Calculations on Co8Pt16BP3 [P4/mmm] with r2SCAN yield a V/N of 14.1 A^3/atom.
With r2SCAN, we obtain for As7Na2Te12 [C2/m, monoclinic] a V/N of 28.7 A^3/atom.
Calculations on F9IrTa [P-1, triclinic] with r²SCAN+D4 yield a V/N of 14.0 A^3/atom.
Calculations on GeMo6N2Ni3 [C2, monoclinic] with r2SCAN yield a V/N of 12.4 A^3/atom.
Calculations on Ba10O41Tb20 [Pm, monoclinic] with r2SCAN yield a V/N of 15.9 A^3/atom.
With HSE06+D3, we obtain for ordered CdSe0.75S0.25 [Pmn2_1, orthorhombic] a V/N of 26.9 A^3/atom.
With HSE06, we obtain for PoS15Sc16Te8 [Cmm2, orthorhombic] a V/N of 25.4 A^3/atom.
With r2SCAN, we obtain for Ga6LaPd [P4/mmm, tetragonal] a V/N of 19.0 A^3/atom.
Calculations on AlCrS3 [P3m1] with r²SCAN+rVV10 yield a V/N of 19.3 A^3/atom.
Calculations on Mo4PbTc2W7 [Cmcm, orthorhombic] with r²SCAN+rVV10 yield a V/N of 16.4 A^3/atom.
With r2SCAN, we obtain for Ni3Pt2Rh [Cmmm, orthorhombic] a V/N of 12.9 A^3/atom.
Calculations on LiSbSe2 [Fd-3m, cubic] with r²SCAN+rVV10 yield a V/N of 22.9 A^3/atom.
Calculations on ordered Ta1.5Nb0.5Si [Cmmm, orthorhombic] with PBEsol yield a V/N of 15.9 A^3/atom.
Calculations on ZnMo2O4 [C2/c] with r²SCAN+U yield a V/N of 12.2 A^3/atom.
With r²SCAN+rVV10, we obtain for Ba4Be3N2O6Si [C2/m, monoclinic] a V/N of 13.6 A^3/atom.
With r²SCAN+U, we obtain for O3TcV [R32, rhombohedral] a V/N of 10.4 A^3/atom.